| Crystal | Space group | Functional | Atomic volume [Å³ per atom] |
|---|---|---|---|
| orthorhombic Hf2SiGeO8 | C222, #21 | DFT (PBE) | 12.0 |